Ca2TiVO6 (space group P21/c); r2SCAN+U; E_f -3.20 eV atom⁻¹